LDA predicts that CoFeCaSi2 (No. 119) has a near-Fermi-level density of states (DOS, window half-width ≈ 0.4 eV) of 0.636 states/eV per atom and an energy of mixing ΔE_mix (reference states: CaFe2Si2 and CaCo2Si2, both in space group I4/mmm) of -10.39 meV/atom.
LAK gives IrSi (Pnma) (on the lattice of NiSi) a near-Fermi-level density of states (DOS, window half-width ≈ 0.4 eV) of 0.433 states/eV per atom.
HSE06 predicts that Ga2Co3Sr (No. 191) has a near-Fermi-level density of states (DOS, window half-width ≈ 0.4 eV) of 0.267 states/eV per atom, a spin polarization around the Fermi energy of 50.98 % and a largest on-site spin moment of 1.879 μ_B.
r2SCAN predicts that Pt5Ir (No. 10) has a near-Fermi-level density of states (DOS, window half-width ≈ 0.4 eV) of 1.381 states/eV per atom and a Γ-point frequency of the computational cell's topmost phonon branch of 196.4 cm-1.
r²SCAN+rVV10 predicts that Hf2SnPtSe8 (P2/m) (-1.2% uniaxial strain along [100]) has a near-Fermi-level density of states (DOS, window half-width ≈ 0.4 eV) of 0.221 states/eV per atom, an E_strain of 0.813 meV/atom and a σ (uniaxial, tension positive) of -0.904 GPa.
BEEF-vdW predicts that RhLa2 (No. 58) has a near-Fermi-level density of states (DOS, window half-width ≈ 0.4 eV) of 1.118 states/eV per atom.
HSEsol gives AlMo2Ti3 (No. 123) a near-Fermi-level density of states (DOS, window half-width ≈ 0.4 eV) of 0.699 states/eV per atom.
PBEsol predicts that ordered Ta0.5Nb0.5S (No. 162) has a near-Fermi-level density of states (DOS, window half-width ≈ 0.4 eV) of 0.581 states/eV per atom, a Γ-point frequency of the computational cell's topmost phonon branch of 395.6 cm-1 and an energy of mixing ΔE_mix (reference states: NbS and TaS, both in space group P63/mmc) of -3.635 meV/atom.